Task: estimate the r²SCAN ΔSCF result for the Na_{Ca} defect in cubic CaF2 (charge -1, atom: Ca with 8 F at 2.30 to 2.38 Å, 3.8 Å from the defect) (remark: such values missed their lab check, which had only other elements).
Answer: Ca 2p core-level shift relative to the perfect crystal -0.55 eV, Ca 2p BE shift due to initial-state effects, relative to the perfect lattice -0.54 eV and screening contribution to the Ca 2p binding-energy shift with respect to the pristine crystal -0.01 eV

Task: estimate the r²SCAN with semicore states result for an O atom (bonded to 3 In and 1 Zn at 2.08 to 2.15 Å) in amorphous oxide with a metal composition of In:Ga:Zn = 5:1:3 (quenched, defect-free, sample ID 4) (remark: such values missed their lab check; a learned potential made the glass).
Answer: ¹⁷O C_Q 1.70 MHz

Q: What does DFT-r2SCAN give for the P_Si substitutional defect at the (112) symmetric [1-10]-tilt grain boundary in C11b MoSi2 (substitutional at the most open Si site, one solute per 0.82 nm²) (remark: not checked against measurements)?
A: The solute binding energy relative to a substitutional site in bulk MoSi2, negative if bound is -0.14 eV.

Task: estimate the r²SCAN+rVV10 result for the etch step *RuO + *O → RuO2(g) (the Ru is an adatom, and takes O from the terrace) on (0001) surface of ruthenium carrying 4.0 O per nm² on the terrace (surface area of 1.01 nm² per cell) (remark: not checked against measurements; a structure isn't fully relaxed; its electronic state is in doubt; the open-shell product is less sure).
Answer: reaction energy including product desorption 4.70 eV, energy change on desorption of the gaseous product 4.55 eV and product desorption energy, starting from its lowest-energy adsorption mode found 5.30 eV

Task: estimate the PBE0-D3(BJ)//ωB97X-D3(BJ) result for the gas-phase dissociative ionization e⁻ + Ru(EtCp)Me(CO) → Ru(EtCp)Me + CO⁺ + 2 e⁻ (remark: not checked against measurements).
Answer: thermochemical threshold at 0 K 16.07 eV

Q: What does r²SCAN + one-dimensional multiphonon theory with HSE06 coupling give for the Se_{O} defect in quartz (SiO2) (space group P3_221, trigonal) (N↑ − N↓ equivalent to 1 μB at q = +1 and 0 μB at q = 0) (remark: such values missed their lab check badly, and real capture can be far faster)?
A: The direct NMP hole capture cross section, 300 K, charge state 0 is 1.5e-16 cm².

Task: estimate the r²SCAN+rVV10//rev-vdW-DF2 result for solid Mo(C6H6)(CO)3 (molecular crystal, space group P21/m, 2 formula units per primitive cell) (remark: the same calculation in rev-vdW-DF2 missed its lab check on differences between like compounds; melting and decomposition are ignored; a very soft mode may overstate the entropy and pressure).
Answer: log10 of the 25 °C saturation vapor pressure in Pa -4.3, log10 of the 75 °C saturation vapor pressure in Pa -1.5, log10 of the 125 °C saturation vapor pressure in Pa 0.6, log10 of the 175 °C saturation vapor pressure in Pa 2.3 and sublimation temperature at 1 Torr vapor pressure 444 K

Q: What does ωB97M-V//ωB97X-D3(BJ) give for the gas-phase dissociative electron attachment e⁻ + SeMe(NCO) → SeMe⁻ + NCO (remark: not checked against measurements)?
A: The thermochemical threshold at 0 K is 0.90 eV.

Q: What does RPBE + dilute-defect thermodynamics with r²SCAN vibrations give for tungsten antisite on the aluminum site paired with aluminum interstitial in Al5W (space group P6_322, hexagonal) (lowest-energy structure identified) (remark: not checked against measurements)?
A: The log₁₀ of the thermal-equilibrium defect concentration per lattice site at 400 °C at exact stoichiometry is -38.0, the log10 c_eq (per lattice site) at 400 °C, Al-rich by 0.2 at.% is -43.7 and the log10 c_eq (per lattice site) at 400 °C, W-rich by 0.2 at.% is -31.0.

Q: What does rev-vdW-DF2 give for Hf(OMe)4 adsorbed on TiN(111), with a full layer of O in the places of the next N, and H on one O in three (molecularly adsorbed at 1.08 per nm²) (remark: not checked against measurements; an idealized termination; counts from the monomer, though the vapour can be largely dimers)?
A: The adsorption energy, defined as E(adsorbate/surface) − E(surface) − E(free adsorbate) is -2.05 eV.

Q: What does ωB97X-D3(BJ) give for gaseous AlCl(OiPr) (name: chloro(isopropoxo)aluminium)?
A: The ZPE correction is 2.738 eV.

Q: What does HISS give for vacant O site in amorphous In–Ga oxide (In:Ga = 2:1) (remark: a learned potential made the glass; not checked against measurements)?
A: The standard deviation across samples of the long-range diffusion barrier starting from the lowest-energy site, charge +2 is 0.25 eV.

Q: What does r²SCAN-D4//ωB97X-D3(BJ) give for the gas-phase dissociative electron attachment e⁻ + MoCp(CO)2(NO) → Mo(CO)2(NO) + Cp⁻ (remark: not checked against measurements; the double hybrid and the other functionals disagree)?
A: The thermochemical threshold at 0 K is 3.13 eV.

Q: What does RPBE//rev-vdW-DF2 give for adsorbed SiCl2I on the silicon-terminated (210) surface of HfSi (indexed with b < c < a) (remark: the same calculation in rev-vdW-DF2 missed its lab check)?
A: The reaction energy of formation from gaseous HCl, SiH4, HI and H2 is -3.07 eV.

Q: What does r²SCAN with half a core hole give for an O atom (neighbours Zn at 1.92 Å (which has 4 O), In at 2.00 Å (4 O), In at 2.08 Å (5 O); 2.39 Å from the defect) at an O vacancy (charge +2; the missing O was bonded to 3 In; nearest metals In at 2.4 Å, In at 2.6 Å, In at 2.9 Å, Zn at 3.1 Å and In at 4.0 Å) in reduced-density amorphous InGaZnO4 (ρ = 4.75 g cm⁻³) (spectrum broadened by 1 eV, photon energies calibrated using the experimental ZnO peak) (remark: not checked against measurements; a learned potential made the glass)?
A: The X-ray absorption cross-section σ at O K-edge peak 1 of 2 is 1.12 Mb and the O K-edge XAS intensity at the top of peak 2 of 2 (as a cross section) is 0.53 Mb.

Q: What does HSE06 on r²SCAN geometries give for a Zn atom (bonded to 3 O; to 4 O without the defect; 2.79 Å from the defect) at an O vacancy (charge +2; the missing O was bonded to 2 In and 2 Zn; nearest metals In at 2.2 Å, In at 2.3 Å, Zn at 2.4 Å, Zn at 2.8 Å and Zn at 3.0 Å) in amorphous In-Ga-Zn oxide (In:Ga:Zn = 3:1:1) (remark: such values missed their lab check; a learned potential made the glass)?
A: The C_Q (e²qQ/h) of ⁶⁷Zn is 50.3 MHz.

Task: estimate the DD-r²SCAN result for Al_{Si}-Na_{i} in Si (minimum-energy configuration at every charge state).
Answer: minimum principal component of the elastic dipole tensor for q = 0 (positive = expansive) 11.2 eV, intermediate principal elastic dipole component, charge 0 (sign convention: positive = expansive) 11.2 eV and P_1 in the 0 charge state (elastic dipole principal values ordered P_1 ≥ P_2 ≥ P_3, positive for dilatation of the crystal) 12.4 eV

Q: What does transition-state theory on r²SCAN+rVV10 give for the reaction O-H* + InCp → O-In* + CpH (InCp = (cyclopentadienyl)indium) on amorphous Al2O3 film surface with an areal OH density of 7.2/nm² (A = 1.11 nm², P = 10 Pa) (remark: not checked against measurements; one patch of a glass that a learned potential made; the slab has a lower form)?
A: The activation energy from the local Arrhenius slope for gaseous product desorption at 250 °C is 0.44 eV, the log10 of the attempt frequency for desorption of the volatile product in s⁻¹ at 250 °C is 16.3 and the log10[k_des(product) (s⁻¹)] at 250 °C is 12.1.

Q: What does PBEsol + Boltzmann transport with a constant mean free path give for LaNiIn4 (space group Cmcm, orthorhombic) (at the r2SCAN equilibrium geometry, lattice constants ordered a < c < b) (remark: the same calculation in r2SCAN missed its lab check; a component's sign depends on the scattering that is assumed)?
A: The weak-field ordinary Hall coefficient at 295 K with the magnetic field along the a axis is -0.111 ×10⁻¹⁰ m³/C, the ordinary low-field Hall coefficient R_H for B ∥ b at 295 K (negative for electrons) is 3.61 ×10⁻¹⁰ m³/C, the ordinary part of the weak-field Hall coefficient at 295 K for H//c (R_H < 0 if electron-like) is 3.44 ×10⁻¹⁰ m³/C and the direction-averaged initial slope dρ_H/dB of the ordinary Hall resistivity at 295 K (negative if electron-like) is 2.31 ×10⁻¹⁰ m³/C.

Q: What does HSE06 at r²SCAN's lattice give for C_{N}-C_{Si} in beta-Si3N4 (charge -3, C1 symmetry, local vibrational mode: the 2nd highest of 2 found about its light atoms, in a phonon gap) (remark: its lab check passed, but had no case like this; further local modes may be missing; may lie within the host's longitudinal optical band)?
A: The vibrational frequency in the harmonic approximation is 767 cm-1.

Task: estimate the scalar-relativistic PBE0 result for an isolated system of one neutral hydrogen atom and one neutral argon atom (lowest electronic state found, head-on collision, vs. center-of-mass energy) (remark: not checked against measurements).
Answer: distance of closest approach r_0 at E = 1 eV 1.663 Å, distance of closest approach r_0 at E = 3 eV 1.265 Å, distance of closest approach r_0 at E = 10 eV 0.892 Å, distance of closest approach r_0 at E = 30 eV 0.655 Å, distance of closest approach r_0 at E = 100 eV 0.4356 Å and distance of closest approach r_0 at E = 300 eV 0.2563 Å

Task: estimate the r²SCAN+rVV10 result for the reaction MoO2Cl2 → MoO2Cl* + Cl* at a full inhibitor layer of ethanethiol (bound by EtSH → C2H5S* + ½ H2; 5.9 per nm²) on clean Mo(110) surface (A = 1.54 nm² per cell) (remark: not checked against measurements).
Answer: energy change of reaction from isolated reactants to adsorbed products -2.04 eV

Q: What does RPA@PBEsol//r²SCAN+rVV10 give for HfCl4 adsorbed on bare C54-TiSi2(001) (coverage 0.64 per nm², intact) (remark: not checked against measurements; partly dissociated, with a bond stretched by over 18%; the thin slab distorts; the surface is metastable, as it has a lower form)?
A: The adsorption energy, defined as E(adsorbate/surface) − E(surface) − E(free adsorbate) is -3.22 eV.

Task: estimate the r²SCAN+rVV10 result for an unsupported slab model of β-Ga2O3(010) built from 10 cation layers of the C2/m crystal (10 adsorbed H2O per face per 69 Å² surface unit cell, indices based on a 12.2 × 3.0 × 5.8 Å unit cell) (remark: not checked against measurements).
Answer: surface stress along the 5.81 Å cell edge (tensile positive) -0.32 N/m, surface stress component perpendicular to the 5.81 Å axis (positive in tension) -1.23 N/m and absolute value of the shear surface stress τ_xy with x parallel to the 5.81 Å lattice vector 0.12 N/m

Task: estimate the r²SCAN on HSE06 geometries result for Ge_{Ga}-v_{Ga} in GaN (charge -1, spin 1/2, about Cs symmetry, nucleus: Ga with 4 N at 1.92 to 1.97 Å, 1.92 Å from the atom with the most spin) (remark: the isotropic part lacks core polarization; in a test radical the isotropic part was over 25% off the all-electron value).
Answer: isotropic hyperfine parameter a(⁶⁹Ga) -97.4 MHz and axial hyperfine coupling constant b of ⁶⁹Ga (with A∥ = a + 2b) 1.09 MHz

Task: estimate the transition-state theory on ωB97M-V//r²SCAN+rVV10 result for the reaction [C2H5O]* + Hf(NMe2)4 → NMe2* + [C2H5O]Hf(NMe2)3 (Hf(NMe2)4 = tetrakis(dimethylamido)hafnium) at a full inhibitor layer of ethanol (bound by EtOH + OH* → C2H5O* + H2O; 5.9 per nm²), less one molecule per cell, on amorphous HfO2 film surface with an areal OH density of 6.7/nm² (A = 1.19 nm², P = 10 Pa) (remark: not checked against measurements; a higher saddle may lie on the way; an unconfirmed saddle; one patch of a glass that a learned potential made; with estimated vibrations).
Answer: log k (base 10, k in s⁻¹) for the surface reaction from the adsorbed state at 250 °C -10.7

Q: What does r²SCAN+rVV10//rev-vdW-DF2 give for cyclo[CCHCHCHCH] adsorbed on Rh(111) precovered with 9.9 O per nm² (1.01 nm² cell) (remark: the same calculation in rev-vdW-DF2 missed its lab check on clean surfaces; the layer rearranges into a higher form than its reference, and a lower one may exist; the search may have missed a lower arrangement of the layer; the slab's lower magnetic state isn't used)?
A: The ΔE_f [CH4(g)/H2(g) reference] is 6.71 eV and the shift in adsorption energy vs. the clean surface (positive if weaker) is 1.41 eV.

Q: What does DFT-PBEsol give for wurtzite GaN alloyed with Y at 16.7% of the cation sites ((0001) layer, -2% biaxial strain, one quasi-random Ga40Y8N48 structure, lowest polarization-inversion path found with no constraint on the path, 48 formula units) (remark: not checked against measurements)?
A: The polarisation switching barrier is 91.3 meV per formula unit.

Q: What does r²SCAN with half a core hole give for an O atom (neighbours In at 2.08 Å (which has 5 O), In at 2.10 Å (5 O), In at 2.21 Å (6 O), In at 2.29 Å (5 O)) in amorphous In-Zn oxide (In:Zn = 1:1) (defect-free, quenched sample 3, 1 eV broadening, energy scale calibrated to ZnO's measured peak) (remark: such values missed their lab check; a learned potential made the glass)?
A: The onset energy of the oxygen K-edge NEXAFS spectrum at the 0.25 Mb level is 531.26 eV, the O K-edge absorption centroid position in the 528–548 eV window is 538.68 eV, the X-ray absorption peak energy E_p (O K edge, 1st of 2 peaks) is 533.2 eV and the photon energy of O K-edge absorption peak 2 of 2 is 537.1 eV.

Q: What does LAK ΔSCF on r²SCAN geometries give for a Ga atom (with a share of the trapped electrons; neighbours O at 1.83, 1.87 and 1.90 Å; nearest metal Ga at 2.59 Å; 1.48 Å from the defect) at an O vacancy (charge 0; the missing O was bonded to 1 In and 2 Ga; nearest metals Ga at 1.5 Å, Ga at 1.5 Å, In at 2.3 Å, Ga at 2.7 Å and Ga at 3.5 Å) in amorphous oxide with a metal composition of In:Ga:Zn = 2:3:1 (remark: not checked against measurements; a learned potential made the glass)?
A: The Ga 2p chemical shift in binding energy, referenced to the average of all Ga sites in the defect-free film is -0.40 eV.

Task: estimate the ωB97M-V//ωB97X-D3(BJ) result for the gas-phase dissociation MoO2(Me-amd)2⁺ → MoO2(Me-amd) + Me-amd⁺ (rearranged) (Me-amd: N,N'-dimethylacetamidinato) (remark: not checked against measurements).
Answer: E_diss at 0 K 3.54 eV

Task: estimate the B2GP-PLYP-D3(BJ)//ωB97X-D3(BJ) result for the gas-phase ion-pair formation e⁻ + TaCl4(OEt) → TaCl4⁻ + OEt⁺ (rearranged) + e⁻ (remark: not checked against measurements; a ground state's spin is unsure).
Answer: thermochemical threshold at 0 K 8.83 eV